First-principles data

r2SCAN+rVV10 on rescaled rev-vdW-DF2 geometries run on tetragonal MoSi2(110) (Mo/Si-terminated) with F in a subsurface interstitial site, F: 1.9 at./nm², strongest-binding site 2.15–4.3 Å deep (remark: the same calculation in rev-vdW-DF2 missed its lab check on pure metals; metastable, as a structure with a displaced host atom lies over 1 eV lower) finished: F absorption energy relative to gas-phase HF − ½ H2 (negative = exothermic) = 4.70 eV, E_rel with respect to F_ads = 5.80 eV
BEEF-vdW on rescaled rev-vdW-DF2 geometries run on subsurface carbon occupying an interstitial position in Ru(10-11), C: 1.5 at./nm², strongest-binding site 2.15–4.3 Å deep (remark: the same calculation in rev-vdW-DF2 missed its lab check on pure metals) finished: absorption energy (μ_C = E(CH4) − 2 E(H2), gas-phase references, exothermic negative) = 2.62 eV, E_rel with respect to C_ads = 1.92 eV